diamond cubic Si (space group Fd-3m), Ni on Si's site, charge +1, spin 1/2, about C3v symmetry, nucleus: Ni with 4 Si at 2.28 to 2.29 Å, part of the defect and with the most spin
functional: DD-PBE0 on HSE06 geometries
remark: sensitive to the k-mesh
net spin on the atom (in its Voronoi cell): 0.273 electrons